Computed values

compound  system  functional  remark  result
α-cristobalite SiO2(101) with a single-silanol density of 4.9 nm⁻²  band of the bend of CH bonded to two C and Hf (the 6th highest in wavenumber of 6 such; 6 modes per cell) at the reacting site after the step O-H* + HfCp2Cl2 → O-Hf(C5H5)2Cl* + HCl, A_cell = 1.6 nm²  DFT-PBEsol  not checked against measurements; the product may have lower forms  infrared intensity (per cell, field normal to the surface) 35 km/mol
otherwise H-covered Si(110)  band of the Si-H stretch of SiH bonded to Ge and two Si (one mode per cell) at the reacting site after the step SiHCl3(g) → SiHCl2* + Cl* (at two bonded surface atoms (bare Ge and bare Ge)), 1.3 nm² cell  DFT-PBEsol  not checked against measurements; the product may have lower forms; rough, from few k-points  infrared intensity (per cell, summed over both in-plane directions) 47 km/mol
amorphous InGaZnO4 with 6.9 OH/nm²  band of the antisymmetric C-H stretch of CH3 bonded to C (mixed with the antisymmetric C-H stretch of CH2 bonded to C and Zn; 3 modes per cell) at the reacting site after the step O-H* + ZnEt2 → O-ZnEt* + C2H6, A_cell = 1.2 nm²  DFT-PBEsol  not checked against measurements; one small patch, and a learned potential made the glass; the product may have lower forms; rough, from few k-points  infrared intensity (per cell, summed over both in-plane directions) 28 km/mol
HfO2(001) (monoclinic, hydroxylated, 7.6 bridging OH/nm²)  band of the bend of OH bonded to two Hf and Mo (the lower in wavenumber of 2 such; one mode per cell) at the reacting site before the step O-H* + O-MoO2Cl* → (O)2MoO2* + HCl (earlier: MoO2Cl2 binds at O-H and loses Cl as HCl), A_cell = 1.1 nm²  r2SCAN+rVV10  not checked against measurements; less sure, as it couples to atoms that were held  infrared intensity (per cell, field normal to the surface) 12 km/mol
Rh(111) (clean)  band of the symmetric Ti-Cl stretch of Cl bonded to Rh and Ti (one mode per cell) at the reacting site before the step TiCl3* → TiCl2* + Cl* (earlier: TiCl4 dissociates at its bond to Cl), A_cell = 1.0 nm²  DFT-PBEsol  not checked against measurements  infrared intensity (per cell, field normal to the surface) 12 km/mol
β-Si3N4(0001) (NH2: 6.0 nm⁻², NH: 6.0 nm⁻²)  band of the symmetric N-H stretch of NH2 bonded to Si (one mode per cell) at the reacting site after the step N-H* + HfI4 → N-HfI3* + HI, A_cell = 1.5 nm²  rev-vdW-DF2  not checked against measurements; the product may have lower forms  infrared intensity (per cell, field normal to the surface) 1.9 km/mol
Mo(110) (clean)  band of the rock of CH3 bonded to Al and Mo (the higher in wavenumber of 2 such; one mode per cell) at the reacting site after the step AlMe3 → AlMe2* + Me*, A_cell = 1.1 nm²  DFT-PBEsol  not checked against measurements; the product may have lower forms  infrared intensity (per cell, field normal to the surface) 0.4 km/mol
Ru(0001) (clean)  band of the wag of NH2 bonded to two Ru (one mode per cell) at the reacting site before the step NH2* → NH* + H* (earlier: NH2 is adsorbed alone), A_cell = 1.0 nm²  DFT-PBEsol  not checked against measurements  infrared intensity (per cell, field normal to the surface) 0.0 km/mol